r2SCAN+D4 run on B12AsP [R3m] finished: mixing energy relative to B6P and B6As in the R-3m structure = 4.237 meV atom⁻¹